{"formula": "Hf2TiOs2Pd2", "sg": "#139", "xc": "DFT-r2SCAN", "atomic volume [A^3/atom]": 16}
{"formula": "Lu5Se6S2", "sg": "P4332", "case": "(100) surface", "xc": "RPBE", "remark": "relaxed again to a volume 9% larger than its try's", "H adsorption energy (RPBE) [eV]": 0.15, "energy of adsorption of OH (GGA-RPBE) [eV]": -0.04, "RPBE-calculated ΔE_ads(H) − ΔE_ads(OH) [eV]": 0.19}